| Compound | Theory | Remark | Result |
|---|---|---|---|
| InGaAs (In content 81.25%)/GaAsSb (Sb content 25%) heterostructure, pseudomorphic on InP(001) | HSE06 with spin–orbit coupling | - | electron barrier from In$_{0.8125}$Ga$_{0.1875}$As into GaAs$_{0.75}$Sb$_{0.25}$ 0.385 eV; hole barrier from In$_{0.8125}$Ga$_{0.1875}$As into GaAs$_{0.75}$Sb$_{0.25}$ -0.206 eV; calculated E$_g$(In$_{0.8125}$Ga$_{0.1875}$As) 0.421 eV; calculated E$_g$(GaAs$_{0.75}$Sb$_{0.25}$) 0.600 eV |
| P42/mnm ZnSb2O6(100) on P213 RuGe(100) | r2SCAN+rVV10 | - | work of separation W$_{sep}$ 2.11 J/m²; closest atomic contact across the interface 1.81 Å; interface dipole 1.47 eV |
| IrSi/Si(111) Schottky junction, with segregated Sn | r2SCAN with HSE06 band edges | this method failed its lab check | electron injection barrier 0.72 eV; hole injection barrier 0.40 eV |
| monolayer WSeTe stacked on monolayer WSSe | r2SCAN+rVV10 with HSE06 band edges | - | electron barrier from WSSe into WSeTe 0.138 eV |
| orthorhombic GeS(100)/orthorhombic Ba$_2$ZnAs$_2$(010) heterointerface | r2SCAN+rVV10 with HSE06 band edges | - | hole barrier from GeS into Ba$_2$ZnAs$_2$ -0.73 eV; electron barrier from Ba$_2$ZnAs$_2$ into GeS -0.16 eV |
| cubic LaAlO$_3$(110) with a tetragonal Hf$_2$Ge(112) overlayer | r2SCAN+rVV10 | this method failed a lab check: work of separation | work of separation W$_{sep}$ 2.31 J/m² |
| trigonal CaSb$_2$O$_6$(11$\bar{2}$0) with a monoclinic MgWO$_4$(010) overlayer | r2SCAN+rVV10 | - | work of separation W$_{sep}$ 1.38 J/m²; closest atomic contact across the interface 1.93 Å; interface dipole -0.90 eV |
| WSi$_2$/Si(111) Schottky junction, with segregated Se | DFT-r2SCAN | - | interfacial energy γ 1.58 J/m² |
| chalcopyrite CuAlTe$_2$(110) with a TiSi$_2$(010) (Cmcm) overlayer | r2SCAN+rVV10 | this method failed a lab check: work of separation | work of separation W$_{sep}$ 1.41 J/m² |
| amorphous HfSiO$_4$ covered by largely disordered Ca$_3$Zn | r2SCAN with HSE06 band edges | a learned potential made the glass; doubtful | hole injection barrier 5.101 eV |
| Im-3m Na(110) on P21/m V2O5(001) | r2SCAN+rVV10 | - | closest atomic contact across the interface 2.28 Å; interface dipole -4.35 eV |
| monolayer HfS$_2$ stacked on monolayer MgAl$_2$S$_4$ | r2SCAN+rVV10 with HSE06 band edges | - | electron barrier from MgAl$_2$S$_4$ into HfS$_2$ -1.950 eV |
| R-3m Ti5Al2C3(0001) on F-43m AlSb(110) | r2SCAN+rVV10 | - | closest atomic contact across the interface 2.65 Å; interface dipole 0.41 eV |
| I41/amd Sn(110) on R-3c TeO3(0001) | r2SCAN+rVV10 | - | closest atomic contact across the interface 2.00 Å; interface dipole -0.66 eV |
| CuPd(110) on Si-ended La2SiO5(010) (X1 oxyorthosilicate structure) | r2SCAN+rVV10 | - | interlayer distance at the interface 1.78 Å |
| pyrite CoS$_2$(100) on top of tetragonal Sr$_2$ZnN$_2$(001) | r2SCAN+rVV10 with HSE06 band edges | this method failed a lab check: a barrier's change between two metals on one substrate | electron injection barrier 1.28 eV; hole injection barrier 0.35 eV |
| film of Rh(111) on fluorite-type CaF$_2$(111) | r2SCAN+rVV10 | - | interlayer distance at the interface 2.51 Å |
| monolayer MoSSe (Se side down) on Sc(10-10) | r2SCAN+rVV10 with HSE06 band edges | the sheet didn't stay whole; this method failed a lab check: a barrier's change between two contacts, against spectra | electron injection barrier 1.123 eV; hole injection barrier 0.824 eV |
| Pm-3n Nb3Sn(111) on P-3m1 SrMg2Sb2(0001) | r2SCAN+rVV10 | this method failed a lab check: work of separation | work of separation W$_{sep}$ 1.83 J/m² |
| F-43m AlP(110) on P-4m2 InGaP2(100) [zincblende (110)], fit 2 | DFT-HSE06 | not checked against measurements | hole barrier from AlP into InGaP$_2$ -0.81 eV; electron barrier from InGaP$_2$ into AlP -0.34 eV |
| NiZn on β-Ga2O3(001) | DFT-r2SCAN | - | interfacial energy γ 1.60 J/m² |
| amorphous ZrO$_2$ covered by crystalline IrV, with 7 O/nm² at the interface | DFT-r2SCAN | a learned potential made the glass | vacuum work function of the electrode cleaved from the insulator 5.935 eV; unrelaxed work of adhesion 3.252 J/m² |
| Pmmn RuB2(100) on P6422 TaSi2(0001) | r2SCAN+rVV10 | - | work of separation W$_{sep}$ 3.93 J/m²; closest atomic contact across the interface 2.13 Å; V$_{CPD}$ 0.84 eV |
| Al0.5Ga0.5As0.625Sb0.375/MgS0.3125Se0.4375Te0.25 on InP(110) | HSE06 with spin–orbit coupling | - | hole barrier from Al$_{0.5}$Ga$_{0.5}$As$_{0.625}$Sb$_{0.375}$ into MgS$_{0.3125}$Se$_{0.4375}$Te$_{0.25}$ 1.480 eV; calculated E$_g$(Al$_{0.5}$Ga$_{0.5}$As$_{0.625}$Sb$_{0.375}$) 1.338 eV; calculated E$_g$(MgS$_{0.3125}$Se$_{0.4375}$Te$_{0.25}$) 2.936 eV |